Calculated properties

formula, symmetry, case, functional, result
Bi4Co4Hf3Sc2CaTe2, "P3m1, No. 156", -, r²SCAN, net spin moment 0.00 μ_B/atom
Mn6CaSr2O9, "Immm, No. 71", -, r²SCAN+U, atomic volume 12.8 Å³/atom
ordered Rb0.5K0.5Sn0.5Si1.5As3, "C2/c, No. 15", -, r²SCAN, crystallographic density Dx 3.95 g/cm^3; energy above the lowest-energy combination of other phases 26 meV atom⁻¹; cohesion energy 3.33 eV atom⁻¹
SnCdKRb, "Pmmn, No. 59", "gap: HSE06, wavelength: 589, thickness: 30", "r²SCAN with independent particles and HSE06's gap, at long wavelengths", independent-particle refractive index in the long-wavelength limit 3.33; zero-frequency birefringence at the independent-particle level 0.760
AlCoO3, "R-3, No. 148", temperature: 300, r²SCAN, "lattice thermal conductivity along the c axis at room temperature (BTE, r2SCAN) 41.58 W/mK"
GaBeNS, "R3m, No. 160", -, "HSE06 with spin-orbit coupling where it matters, over all directions", effective mass of electrons 0.37 mₑ
Sr4As2O, "I4/mmm, No. 139", -, "HSE06 with spin-orbit coupling where it matters, averaged at 300 K, over all directions", average effective mass of holes with the HSE06 hybrid functional 0.81 mₑ
PdRb2As2, "Cmcm, No. 63", -, r²SCAN+rVV10, formation energy -0.61 eV atom⁻¹